Calculated properties

| crystal | space group | method | DOS at the Fermi level [per eV per atom] |
|---|---|---|---|
| Ba8PtAgAu2 | P2/m, monoclinic | r2SCAN meta-GGA | 0.78 |
| CaMgPt | P-62m | r2SCAN meta-GGA | 0.33 |
| Pd2GaTe | P2_1/c, monoclinic | r2SCAN meta-GGA | 0.33 |
| Li2In | Cmcm | r2SCAN meta-GGA | 0.25 |
| LaRu2C2 | Fddd | r2SCAN meta-GGA | 0.51 |
| PtZnSn | Pnma, orthorhombic | r2SCAN meta-GGA | 0.37 |
| Ti2Mn4Zn3C3 | C2/c, monoclinic | r2SCAN meta-GGA | 0.33 |
| Ba4CaZn5 | P4/mmm, tetragonal | r2SCAN meta-GGA | 0.73 |
| Pa8HfS17 | C2/m, monoclinic | r2SCAN meta-GGA | 0.54 |
| Ni2Ga2Ge | P-3m1, trigonal | r2SCAN meta-GGA | 0.27 |
| Co6Al5Ge | Cmmm | r2SCAN meta-GGA | 0.23 |
| Er3Pd20P6 | Fm-3m, cubic | r2SCAN meta-GGA | 0.42 |